N at the O site near the GaN(0001) interface with Al₂O₃ on top, 1.1 Å into amorphous Al₂O₃ from interface 1, Ga face (0001) of GaN against Al₂O₃, site bonded to 2 Al + 1 Ga
functional: TASK
remark: one site in one model; one charge is only metastable; includes a wider rearrangement of the stack; its depth differs with its charge; the same calculation in HSE06 missed its lab check
thermodynamic charge transition level ε(+1/0) referenced to the GaN valence band maximum: -1.77 eV

Ge on Ga's site with added H near the interface of Si3N4 on the polar faces of GaN, Ga-face GaN(0001)/Si₃N₄, interface no. 1, 3.2 Å on the GaN side
functional: HISS
remark: one site in one model; a metastable level in HSE06; the passivant doesn't stay bonded at the defect; its depth differs with its charge; the same calculation in HSE06 missed its lab check
thermodynamic charge transition level ε(+2/+1) referenced to the GaN valence band maximum: 2.98 eV
thermodynamic charge transition level ε(+1/0) referenced to the GaN valence band maximum: 3.15 eV

a Ga dangling bond (backed by three N) with added NH2 near the interface of Al2SiO5 on GaN(0001), 0.8 Å into the GaN from interface 1, the Ga face, (0001), of GaN against Al2SiO5
functional: TASK
remark: one site in one model; one charge is only metastable; a lower structure may be missing; the passivant also bonds to other atoms; its depth differs with its charge; the same calculation in HSE06 missed its lab check
thermodynamic charge transition level ε(+2/0) referenced to the GaN valence band maximum: -0.01 eV
thermodynamic charge transition level ε(+1/0) referenced to the GaN valence band maximum: -0.22 eV

a Ga vacancy near the interface of HfO2 on GaN(0001), 4.2 Å into the GaN from interface 2, the N face, (000-1), of GaN against HfO2, at a site bonded to 4 N
functional: HISS
remark: one site in one model; a metastable level in HSE06; the defect moves or rebonds away from this site; the same calculation in HSE06 missed its lab check
thermodynamic charge transition level ε(+2/+1) referenced to the GaN valence band maximum: 2.15 eV
thermodynamic charge transition level ε(+1/0) referenced to the GaN valence band maximum: 0.88 eV

oxygen vacancy near the SiO₂/GaN(11̄00) interface, d = 4.5 Å from interface 1 into a-SiO₂, local coordination 2 × Si
functional: TASK
remark: one site in one model; a metastable level in HSE06; the same calculation in HSE06 missed its lab check
thermodynamic charge transition level ε(+1/0) referenced to the GaN valence band maximum: 0.09 eV

a Ga vacancy with added H near the interface of pseudomorphic Al0.25Ga0.75N on GaN(0001), 4.2 Å into the Al0.25Ga0.75N from interface 1, the Ga face, (0001), of GaN against Al0.25Ga0.75N
functional: HISS
remark: one site in one model; a broken-symmetry spin state; the same calculation in HSE06 missed its lab check
thermodynamic charge transition level ε(+1/0) referenced to the GaN valence band maximum: 1.19 eV

an N vacancy near the interface of pseudomorphic Al0.5Ga0.5N on GaN(0001), 6.1 Å into the GaN from interface 2, the N face, (000-1), of GaN against Al0.5Ga0.5N, at a site bonded to 4 Ga
functional: HSE06
remark: one site in one model; a metastable level; this method missed its lab check
thermodynamic charge transition level ε(+3/+2) referenced to the GaN valence band maximum: 0.52 eV
depth of the (+3/+2) level below the GaN conduction band minimum: 2.69 eV
thermodynamic charge transition level ε(+3/+2) referenced to the Al₀.₅Ga₀.₅N valence band maximum: 0.75 eV
depth of the (+3/+2) level below the Al₀.₅Ga₀.₅N conduction band minimum: 3.40 eV
thermodynamic charge transition level ε(+2/+1) referenced to the GaN valence band maximum: 0.42 eV
depth of the (+2/+1) level below the GaN conduction band minimum: 2.79 eV